Sr₅Se₄Te (I4/m) was studied in PET-OMat-S (machine-learned potential), where its elastic constant C44 equals 19.67 GPa, its Poisson's ratio (Hill average) equals 0.238, its longitudinal speed of sound in a polycrystal equals 4.042 km/s, its transverse speed of sound in a polycrystal equals 2.369 km/s and its elastic Debye temperature equals 244.7 K. Within MACE-MPA-0 (machine-learned potential), Li₄MgP₂ (R-3m) is found to have an elastic constant C44 of 4.56 GPa and a Poisson's ratio (Hill average) of 0.314.